Calculated properties

ordered SnTe₀.₂Se₀.₈ (space group I4, no. 79) / r2SCAN+rVV10 shifted to the HSE06 gap / calculated onset energy in excess of the band gap Eg: 0.04 eV / direct absorption edge (α = 10 μm⁻¹): 0.62 eV / coefficient of direct absorption for 589 nm light: 82 per μm / limiting efficiency of a 0.5-micrometre-thick solar cell based on the direct absorption spectrum: 16.0 %
Pd (space group I4/mmm, no. 139) / r²SCAN / minimum Pd–Pd interatomic distance: 2.70 Å
Cs₃SmU₂S₆ (space group C2/m, no. 12) / r2SCAN+rVV10 (remark: 4f levels left out) / μ_net without 4f moments: 6 μB per formula unit / magnetization μ₀M without 4f moments: 0.19 T / percentage spin polarisation at EF without 4f moments: 96
YPtZnAl2 (space group I4mm) / r²SCAN / real part of the dielectric function at 633 nm: -6.6 / ε″(633 nm): 14
LaCrRuO₆ (space group P1̄, no. 2) / r2SCAN+U / modulus of rigidity (G): 51.0 GPa / Young's modulus: 137 GPa / Poisson's ratio ν: 0.35 / crystal density: 5.53 g/cm^3 / K: 146 GPa / universal elastic anisotropy (AU): 1.2
Ba8Al (space group I4/mmm) / r²SCAN / closest Ba–Al contact distance: 3.73 Å / minimum Ba–Ba interatomic distance: 4.09 Å
LiC5H3O4N2·H2O (space group P1) / r2SCAN+rVV10 / elastic stiffness C24: 8.7 GPa / elastic stiffness C25: 5.5 GPa / elastic stiffness C26: 22.1 GPa / elastic stiffness C34: 19.1 GPa / elastic stiffness C35: -8.9 GPa / elastic stiffness C36: 4.8 GPa
BaAgIn3 (space group I4mm) / r²SCAN / absorptive part of the interband relative permittivity at 3 eV: 12 / absorptive part of the interband relative permittivity at 5 eV: 3.7
BaSr5Zn6 (space group Cmmm) / r²SCAN / resistivity × MFP, worst axis: 18.4 ×10⁻¹⁶ Ω m²
Sr₈Ga₂Sn (space group C2/m, no. 12) / r²SCAN / V/N: 39.2 A^3/atom
C₁₁H₁₂O₃ (space group P2₁, no. 4) / r2SCAN+rVV10 / closest C–H contact distance: 1.08 Å / closest C–O contact distance: 1.20 Å / minimum C–C interatomic distance: 1.46 Å
KMgNiCl₆ (space group C2, no. 5) / HSE06 / size of the largest magnetic moment inside any nickel atomic sphere: 1.06 Bohr magnetons